Computed values

crystal & symmetry & case & method & remark & result & experimental value \\
\hline
ZrSiC$_{2}$ & P3m1 & - & rSCAN & doubtful & orientationally averaged effective hole mass (harmonic average) 0.419 m0 & - \\
ScInN2 & R3m & at 10 GPa & r2SCAN+rVV10 & - & orientationally averaged effective hole mass (harmonic average) 0.950 m0 & - \\
cubic zinc(II) selenide & - & - & GGA-PBEsol & - & orientationally averaged effective hole mass (harmonic average) 0.220 m0 & hole mass = 0.6 m_e (zincblende) \\
HfPtSi & F$\bar{4}$3m & - & AM05+SOC & - & orientationally averaged effective hole mass (harmonic average) 0.821 m0 & - \\
ordered Sc$_{0.5}$Ga$_{0.5}$N & P3m1 & on the lattice of ScInN2 & GGA-PBE & doubtful & orientationally averaged effective hole mass (harmonic average) 0.513 m0 & - \\
fluorite calcium fluoride & - & -3% biaxial strain in the (001) plane, other dimensions held & GGA-PBE & - & orientationally averaged effective hole mass (harmonic average) 1.892 m0; strain energy 16.18 meV/atom; average in-plane stress (σ$_{xx}$ + σ$_{yy}$)/2 (tensile > 0) -6.562 GPa & - \\
zinc-blende ZnS & - & at 10 GPa & GGA-PBE & - & orientationally averaged effective hole mass (harmonic average) 0.376 m0 & ZnS (zincblende, F-43m) at ambient pressure: hole mass = 0.59 m_e (300 K) \\
cubic boron phosphide & - & - & DFT-LDA & - & orientationally averaged effective hole mass (harmonic average) 0.284 m0 & - \\
CuAu-ordered Ga$_{0.5}$Al$_{0.5}$N & P$\bar{4}$m2 & - & GGA-PBE & - & orientationally averaged effective hole mass (harmonic average) 0.480 m0 & - \\
Na2Te & Fm-3m & -2.4% biaxial strain in the (001) plane, other dimensions held & WC & - & orientationally averaged effective hole mass (harmonic average) 0.627 m0; strain energy 5.830 meV/atom; average in-plane stress (σ$_{xx}$ + σ$_{yy}$)/2 (tensile > 0) -1.222 GPa & - \\
rock-salt strontium sulphide & - & - & LDA (VWN) & - & orientationally averaged effective hole mass (harmonic average) 0.488 m0 & - \\
MgCdSe2 & P3m1 & on the lattice of MgZnSe2 & DFT-LDA & - & orientationally averaged effective hole mass (harmonic average) 0.346 m0 & - \\
strontium selenide & Fm$\bar{3}$m & on the lattice of CaSe & r²SCAN & - & orientationally averaged effective hole mass (harmonic average) 0.415 m0 & - \\
antifluorite lithium telluride & - & -1.2% uniaxial strain along [111] & mBJ & - & orientationally averaged effective hole mass (harmonic average) 0.582 m0 & - \\
ordered Mg$_{0.5}$Zn$_{0.5}$Al$_{2}$O$_{4}$ & F$\bar{4}$3m & - & GGA-PBEsol & doubtful & orientationally averaged effective hole mass (harmonic average) 1.073 m0 & - \\
perovskite cesium cadmium fluoride & - & - & optB88-vdW & doubtful & orientationally averaged effective hole mass (harmonic average) 1.041 m0 & - \\
CdMg$_{2}$N$_{2}$ & P$\bar{3}$m1 & - & r²SCAN & - & orientationally averaged effective hole mass (harmonic average) 1.307 m0 & - \\
cubic boron arsenide & - & +3% biaxial strain in the (001) plane, other dimensions held & GGA-PBEsol & - & orientationally averaged effective hole mass (harmonic average) 0.215 m0; strain energy 24.83 meV/atom; average in-plane stress (σ$_{xx}$ + σ$_{yy}$)/2 (tensile > 0) 9.188 GPa & - \\
B$_{4}$PN$_{3}$ & Cm & - & r2SCAN+rVV10 & - & orientationally averaged effective hole mass (harmonic average) 0.332 m0 & - \\
wurtzite cadmium selenide & - & -1% biaxial strain in the (0001) plane & PBE+D3(BJ) & - & orientationally averaged effective hole mass (harmonic average) 0.178 m0; strain energy 1.404 meV/atom; average in-plane stress (σ$_{xx}$ + σ$_{yy}$)/2 (tensile > 0) -0.801 GPa & unstrained CdSe (P63mc): hole mass = 0.6 m_e (density-of-states) \\
ordered Sc$_{0.5}$Al$_{0.5}$N & P4/mmm & +2.4% uniaxial strain along [110] & mBJ & - & orientationally averaged effective hole mass (harmonic average) 0.393 m0 & - \\
sulvanite-type copper vanadium selenide & - & - & GGA-PBEsol & - & orientationally averaged effective hole mass (harmonic average) 0.556 m0 & - \\
GaB$_{2}$N$_{2}$P & I$\bar{4}$m2 & on the lattice of AlB2N2P & r2SCAN+rVV10 & - & orientationally averaged effective hole mass (harmonic average) 0.339 m0 & - \\
w-aluminum nitride & - & -3% uniaxial strain along [1-100] & GGA-PBEsol & - & orientationally averaged effective hole mass (harmonic average) 0.923 m0; strain energy 9.434 meV/atom; uniaxial stress (tension positive) -9.399 GPa & - \\